Computed values

formula	system	functional	remark	mean initial-state O 1s binding-energy shift (relative to the same atoms without the defect) [eV]
a-InGaZnO4 at a low density of 4.75 g/cm³	13 O atoms (those within 4 Å of the defect) at an O vacancy (charge +2; the missing O was bonded to 1 In, 1 Ga and 1 Zn; nearest metals Zn at 2.0 Å, In at 2.3 Å, Ga at 2.9 Å, Zn at 3.2 Å and Ga at 3.3 Å)	r2SCAN meta-GGA	not checked against measurements; a learned potential made the glass; without the cell's charged background, about 0.2 eV higher per unit of positive charge	0.22